Computed values

- amorphous HfO$_2$ with a surface OH density of 6.7 nm⁻², C atom (in a molecule with no bond to the surface; bonded to 2 H and 2 C; one of 2 alike) of intact adsorbed Ru(EtCp)2, adsorption density 0.84 nm⁻²: r2SCAN ΔSCF on r2SCAN+rVV10 geometries (remark: its lab check passed, but had no case like this; one small patch, and a learned potential made the glass) BE(C 1s) relative to E$_{vac}$ of the surface prior to adsorption (single-line experimental calibration) 289.69 eV
- β-Si$_3$N$_4$(0001) termination carrying 6.0 NH$_2$ + 6.0 NH per nm², C atom (in a molecule with no bond to the surface; bonded to 3 H and C; one of 8 alike) of intact adsorbed Hf(NEt2)4, adsorption density 0.67 nm⁻²: HSE06 ΔSCF on r2SCAN+rVV10 geometries (remark: its lab check passed, but had no case like this) BE(C 1s) relative to E$_{vac}$ of the surface prior to adsorption (single-line experimental calibration) 289.18 eV
- SiO$_2$(101) (α-cristobalite, 4.9 F nm⁻²), C atom (in C9H17N2Zr; bonded to 3 H and N; one of 4 alike) of reacted ZrCp(NMe2)3 (split into C9H17FN2Zr (with F from the slab, with no bond to the surface) and C2H6N (on Si)), adsorption density 0.61 nm⁻²: HSE06 ΔSCF on r2SCAN+rVV10 geometries (remark: its lab check passed, but had no case like this; other products may be lower) BE(C 1s) relative to E$_{vac}$ of the surface prior to adsorption (single-line experimental calibration) 291.27 eV
- hydroxyl-covered monoclinic ZrO$_2$(-111) with a bridging OH density of 4.5 × 10¹⁴ cm⁻², C atom (bonded to 2 H, C and Zn) of intact adsorbed ZnEt2, adsorption density 0.75 nm⁻²: PBEsol ΔSCF on r2SCAN+rVV10 geometries (remark: its lab check passed, but had no case like this; a bond of the surface opens) BE(C 1s) relative to E$_{vac}$ of the surface prior to adsorption (single-line experimental calibration) 288.11 eV
- bare Ru(0001), C atom (bonded to H and 2 C) of intact adsorbed HfCp2Me2, coverage 0.99 per nm²: r2SCAN ΔSCF on r2SCAN+rVV10 geometries (remark: its lab check passed, but had no case like this; partly dissociated, with a bond stretched by over 18%) E$_B$(C 1s) (E$_F$ = 0, calibrated to one experimental line) 284.20 eV
- bare (100) face of TiN, C atom (bonded to 2 H, C and Si) of intact adsorbed Si(nPr)(OMe)3, adsorption density 0.56 nm⁻²: PBEsol ΔSCF on r2SCAN+rVV10 geometries (remark: its lab check passed, but had no case like this; the hole is probably overscreened in this small cell) E$_B$(C 1s) (E$_F$ = 0, calibrated to one experimental line) 285.34 eV
- bare (1-102) surface of α-Al$_2$O$_3$, C atom (bonded to 3 H and Si; one of 3 alike) of intact adsorbed SiMe3Cl, adsorption density 0.82 nm⁻²: r2SCAN ΔSCF on r2SCAN+rVV10 geometries (remark: its lab check passed, but had no case like this; at best metastable, as a reacted form is lower) BE(C 1s) relative to E$_{vac}$ of the surface prior to adsorption (single-line experimental calibration) 289.80 eV
- hydroxylated anatase TiO2(001), with 4.7 terminal OH per nm², C atom (bonded to H and 2 N; C-N 1.33 to 1.34 Å) of intact adsorbed 1,2,4-triazole, coverage 0.78 per nm²: PBEsol ΔSCF on r2SCAN+rVV10 geometries (remark: the real surface's full reconstruction is left out) BE(C 1s) relative to E$_{vac}$ of the surface prior to adsorption (single-line experimental calibration) 291.84 eV